{"compound": "InBAsBi", "space_group": "R3m, rhombohedral", "method": "r²SCAN", "formation energy [eV per atom]": 0.22}
{"compound": "Cu2Co3Ni3", "space_group": "R-3m", "method": "GGA-PBEsol", "remark": "doubtful: it includes the strain energy of another functional's geometry", "formation energy [eV per atom]": 0.18}
{"compound": "Gd2CF2", "space_group": "P-3m1, trigonal", "method": "SevenNet-l3i5 (machine-learned potential)", "formation energy [eV per atom]": -2.42}
{"compound": "D022 TiAl3", "method": "r²SCAN", "formation energy [eV per atom]": -0.44, "experiment": "formation enthalpy = -34 kcal/mol"}
{"compound": "MoFe3B3", "space_group": "Cmcm, orthorhombic", "method": "GGA-PBE", "formation energy [eV per atom]": -0.30}
{"compound": "Ag8S", "space_group": "F-43m, cubic", "method": "GGA-PBEsol", "formation energy [eV per atom]": 0.31}
{"compound": "In4CN3", "space_group": "Pm-3m", "method": "GGA-PBEsol", "formation energy [eV per atom]": 0.48}
{"compound": "Ga2SeS", "space_group": "P-6m2, hexagonal", "method": "PBE+D3(BJ)", "formation energy [eV per atom]": -0.64}
{"compound": "TaSnSe4", "space_group": "P-3m1, trigonal", "method": "PBE+D3(BJ)", "formation energy [eV per atom]": -0.43}
{"compound": "WAs2", "space_group": "P63/mmc, hexagonal", "method": "MACE-MPA-0 (machine-learned potential)", "formation energy [eV per atom]": -0.05}
{"compound": "Mo2Co3Ni3", "space_group": "Pmmm, orthorhombic", "method": "RPBE", "remark": "doubtful: it includes the strain energy of another functional's geometry", "formation energy [eV per atom]": 0.07}
{"compound": "NaLiNb2Se6", "space_group": "R32", "method": "PET-MAD-S 1.6 (machine-learned potential)", "formation energy [eV per atom]": -0.83}
{"compound": "RuNiSi2", "space_group": "P21, monoclinic", "method": "GGA-PBEsol", "formation energy [eV per atom]": -0.69}
{"compound": "Cd2TeS", "space_group": "P-4m2, tetragonal", "method": "PET-OMAD-S+D3(BJ) (machine-learned potential)", "formation energy [eV per atom]": -0.44}
{"compound": "TaNbCN", "space_group": "Amm2, orthorhombic", "system": "starting from the Pm structure", "method": "r²SCAN", "remark": "doubtful: it includes the strain energy of another functional's geometry", "formation energy [eV per atom]": -0.91}
{"compound": "ScN", "space_group": "P-6m2", "method": "GGA-PBE", "formation energy [eV per atom]": -1.42, "experiment": "ScN (Fm-3m): formation enthalpy = -284.5 kJ/mol (single crystal, 298 K)"}
{"compound": "InGaAsSb", "space_group": "P2221, orthorhombic", "method": "GGA-PBE", "formation energy [eV per atom]": -0.18}
{"compound": "BiScO3", "space_group": "R3c, rhombohedral", "method": "rSCAN", "remark": "doubtful: it includes the strain energy of another functional's geometry", "formation energy [eV per atom]": -2.60}
{"compound": "WTiS3Se", "space_group": "Cm, monoclinic", "method": "DFT-LDA", "remark": "doubtful: it includes the strain energy of another functional's geometry", "formation energy [eV per atom]": -1.18}
{"compound": "Cs4PdNiBi4", "space_group": "C2/m, monoclinic", "method": "LAK", "remark": "doubtful: it includes the strain energy of another functional's geometry", "formation energy [eV per atom]": -0.35}
{"compound": "Ge2SbGaTe5", "space_group": "P3m1, trigonal", "method": "r2SCAN+rVV10", "remark": "doubtful: it includes the strain energy of another functional's geometry", "formation energy [eV per atom]": -0.10}
{"compound": "La2AlRuSe6", "space_group": "P4/mmm, tetragonal", "method": "DFT-LDA", "formation energy [eV per atom]": -0.92}
{"compound": "WMo3S2Te6", "space_group": "P-6m2", "method": "PET-MAD-S 1.6 (machine-learned potential)", "remark": "doubtful: it includes the strain energy of another functional's geometry", "formation energy [eV per atom]": -0.37}
{"compound": "Pd3Pt5", "space_group": "I4/mmm, tetragonal", "method": "PET-OMat-S (machine-learned potential)", "formation energy [eV per atom]": -0.04}